DFT results

According to HSE06-D3(BJ)//r2SCAN+rVV10 with a ωB97M-V cluster correction, the etch step (*O)3SiH + HF(g) + H2O(g) → (*O)2SiHF + *OH + H2O(g) (HF breaking the Si-O back bond, with H2O as the proton's relay) on α-cristobalite SiO2(101) with 4.9 single silanols per nm² (1.63 nm² cell) (remark: r2SCAN+rVV10 missed its lab check on barriers; a better way to the gas may need less) has a max(E_later − E_earlier) over all pairs of states on the reaction pathway, desorption included of 1.29 eV.

According to rev-vdW-DF2//r2SCAN+rVV10, the etch step *Pt + *Br → PtBr(g) (the Pt is an adatom, and takes Br from the terrace) on Pt(111) with a terrace Br coverage of 0.9 nm⁻² (simulation cell with a 1.07 nm² cross-section parallel to the surface) (remark: not checked against measurements; another form of the site takes a further ligand with no barrier; its electronic state is in doubt; the open-shell product is less sure; the saddle may be that of another motion) has a largest cumulative energy rise from any state to a later one on the reaction and desorption pathway of 4.27 eV.

According to r2SCAN+rVV10 on rescaled rev-vdW-DF2 geometries, inward diffusion of N at the Ni/Si-terminated NiSi(111) surface (axes b < a < c, the most weakly bound atom of an adsorbed layer of 10.4 N atoms/nm² (8 per cell), with the others left on the surface, from its most stable site up to 2.15 Å deep to that 2.15 to 4.3 Å deep) (remark: not checked against measurements; a whole plane shifted sideways, so it may depend on the slab's size; metastable, as a structure with a displaced host atom lies lower) has an energy barrier for the entire pathway, neglecting zero-point vibrational energy of 2.04 eV.

According to rev-vdW-DF2//r2SCAN+rVV10, the etch step *Ti + *OH + HCl(g) → *Ti-Cl + H2O(g) (HCl turning OH into H2O) on TiN(111), with a full layer of O in the places of the next N, and H on one O in three (simulation cell with a 0.93 nm² cross-section parallel to the surface) (remark: not checked against measurements; a better way to the gas may need less; a lower path may exist; a surface atom is also pulled from its site) has a largest cumulative energy rise from any state to a later one on the reaction and desorption pathway of 2.61 eV.